Simulation summary

Q: What does r²SCAN give for Hf2UN4 [Cmcm]?
A: The formation energy per atom is -1.85 eV/atom.